First-principles data

rev-vdW-DF2//r²SCAN+rVV10 predicts that the reaction Mo(CO)6 → Mo(CO)5* + CO at a full inhibitor layer of CF3COOH (bound by CF3COOH + OH* → C2O2F3* + H2O; 3.4 per nm²) on amorphous SiO2 with 4.1×10¹⁴ OH/cm² (A = 1.45 nm² per cell) (remark: not checked against measurements; one patch of a glass that a learned potential made; the slab has a lower form) has a final-state energy with products adsorbed, relative to reactants at infinite separation of 1.17 eV and a net reaction energy with reactants and products at infinite separation of 1.31 eV. optB88-vdW//rev-vdW-DF2 gives the reaction CCCHCHCCHO* + O* → CCCHCHCCO* + OH* on the Mo(111) surface (remark: not checked against measurements) an energy of reaction with all species adsorbed separately of 0.13 eV. RPBE//rev-vdW-DF2 predicts that the dissociation of adsorbed SiClI2 into adsorbed SiI2 and adsorbed Cl on the Si-terminated (021) surface of C49-TiSi2 (indexed with a < c < b) (remark: not checked against measurements; the surface itself rearranges; an adsorbate has partly split) has an energy of reaction with all species adsorbed separately of -0.64 eV. RPBE//rev-vdW-DF2 predicts that the reaction CCHCHCHC* → CHCHCHC* + C* on Rh(111) precovered with 6.0 O per nm² (1.01 nm² cell) (remark: not checked against measurements) has an energy of reaction with all species adsorbed separately of 1.29 eV. r²SCAN+rVV10//rev-vdW-DF2 predicts that bond scission in adsorbed C2H4 to give 2 CH2* on Ir(211) (remark: not checked against measurements) has an energy of reaction with all species adsorbed separately of -0.26 eV. rev-vdW-DF2//r²SCAN+rVV10 predicts that the ligand transfer O* + NbF5 → O-NbF4* + F*, which hands F to a top Cu atom (originally bonded to 1 O) on bare Cu2O(111) (1.24 nm² cell) (remark: not checked against measurements) has a product energy with respect to the separated reactants of -0.72 eV. RPBE//rev-vdW-DF2 gives Al–ligand bond scission in Al(CH3CH(CH2)CH3)Cl* yielding AlCl* and CH3CH(CH2)CH3* on the Al/Ir-terminated (110) surface of IrAl (remark: this method puts whole depositions too far uphill) an energy of reaction with all species adsorbed separately of -0.15 eV. r²SCAN+rVV10//rev-vdW-DF2 predicts that the reaction SiCl2OC(CH3)(CHC(CH3)(O))* → SiClOC(CH3)(CHC(CH3)(O))* + Cl* on Si-terminated PtSi(011) (axes b < a < c) (remark: not checked against measurements) has an energy of reaction with all species adsorbed separately of -0.44 eV. optB88-vdW//r²SCAN+rVV10 predicts that the reaction O-H* + Hf(NMe2)4 → O-Hf(NMe2)3* + HNMe2 (Hf(NMe2)4 = tetrakis(dimethylamido)hafnium) at a full inhibitor layer of acetylacetone (enol) (bound by Hacac + OH* → C5H7O2* + H2O; 3.6 per nm²) on amorphous Al2O3 with 7.2×10¹⁴ OH/cm² (A = 1.11 nm² per cell) (remark: not checked against measurements; one patch of a glass that a learned potential made; the slab has a lower form) has a net reaction energy with reactants and products at infinite separation of 0.04 eV. HSE06-D3(BJ)//r²SCAN+rVV10 predicts that the reaction HfCp(NMe2)3 → Hf(C5H5)(NMe2)2* + NMe2* (dissociative adsorption) on clean (-111) facet of monoclinic HfO2 (A = 1.31 nm² per surface cell) (remark: not checked against measurements) has an E_rxn (product vs. separated reactants) of -3.14 eV and an E_rxn at the most stable site found (product vs. separated reactants) of -4.19 eV. rev-vdW-DF2 gives the reaction CCCC* → 2 C2* on Si-terminated tetragonal WSi2(112) (remark: not checked against measurements) an energy of reaction with all species adsorbed separately of 0.96 eV. r²SCAN+rVV10//rev-vdW-DF2 gives the decomposition of adsorbed BC to B and C adatoms on the Al-terminated (100) face of RuAl (remark: not checked against measurements) an energy of reaction with all species adsorbed separately of 1.73 eV. r²SCAN+rVV10//rev-vdW-DF2 gives the decomposition of CH3CH2CH2* to CH3CH2CH* and H* on the Sc/Si-terminated (010) surface of ScSi indexed with c < a < b (remark: not checked against measurements; the program warned about an electronic state) an energy of reaction with all species adsorbed separately of 0.84 eV. rev-vdW-DF2 gives BH* + * → B* + H* on Ru(10-11), with * a surface site (remark: not checked against measurements) an energy of reaction with all species adsorbed separately of -0.46 eV. optB88-vdW//r²SCAN+rVV10 gives the reaction N-H* + Mo(cht)(CO)3 → N-Mo(CO)3(cht·H)* (Mo(cht)(CO)3 = tricarbonyl(cycloheptatriene)molybdenum) on AlN(0001) with a mixed 3:1 NH2:NH3 termination, one group on every top Al atom (A = 1.00 nm² per cell) (remark: not checked against measurements; the polar slab has an unscreened field) a ΔEr for forming the adsorbed products from the non-interacting reactants, with the surface annealed of 1.02 eV. RPBE//rev-vdW-DF2 gives SiH2N(CH3)2* -> SiHN(CH3)2* + H* on IrSi(011) with Si termination, in the b < a < c setting (remark: not checked against measurements) an energy of reaction with all species adsorbed separately of -0.20 eV. RPBE//r²SCAN+rVV10 predicts that the reaction C2H4(g) → C2H4* (addition to dangling bonds; one C atom bonds to each site) at two neighbouring top atoms (bare C and bare C) on otherwise H-covered diamond(111) (0.88 nm² cell) (remark: not checked against measurements; a structure isn't fully relaxed; its electronic state is in doubt) has an E_rxn (product vs. separated reactants) of -2.98 eV. optB88-vdW//rev-vdW-DF2 predicts that Mo(HN(CH3)2)(NH)* → Mo(NH)* + HN(CH3)2* on the Mo/N-terminated β-Mo2N(001) surface (remark: this method puts whole depositions too far uphill; the program warned about an electronic state) has an energy of reaction with all species adsorbed separately of 0.25 eV. optB88-vdW//rev-vdW-DF2 predicts that the reaction RhCl3* + H* → RhCl2* + HCl* on Al/Rh-terminated RhAl(110) (remark: this method puts whole depositions too far uphill) has an energy of reaction with all species adsorbed separately of 0.53 eV. r²SCAN on r²SCAN+rVV10 geometries predicts that the reaction Si-O + H2O → Si-OH + H-O of one molecule with one Si-O bond in amorphous SiO_x (x = 1.5) in a supercell of composition Si44O66 (for a single 1.65 Å bond selected for its low transition-state energy, attacked Si coordinated by 3 O and 1 Si, leaving O by 2 Si, Si–O–Si angle 121°) (remark: the same calculation in r2SCAN+rVV10 missed its lab check on reaction energies; the glass is a bond-switching model) has a product-state energy with the free molecule plus empty glass as the zero of energy (negative = more stable) of -0.03 eV. optB88-vdW//rev-vdW-DF2 predicts that the dissociation step *CH2C → *CH2 + *C on the (100) facet of TiN terminated by both N and Ti (remark: not checked against measurements) has an energy of reaction with all species adsorbed separately of 1.85 eV. rev-vdW-DF2 predicts that the decomposition of surface-bound SiI3CH2CHCH2 to surface-bound CH2CHCH2 and SiI3 on silicon-terminated CoSi2(111) (remark: not checked against measurements) has an energy of reaction with all species adsorbed separately of -0.94 eV. RPBE//rev-vdW-DF2 predicts that the reaction CH2CHCO* → CHCHCO* + H* on Co(0001) (remark: not checked against measurements) has an energy of reaction with all species adsorbed separately of -0.06 eV. rev-vdW-DF2 predicts that the reaction OH* → H* + O* on Al/Sc-terminated Al3Sc(111) (remark: not checked against measurements) has an energy of reaction with all species adsorbed separately of -1.12 eV.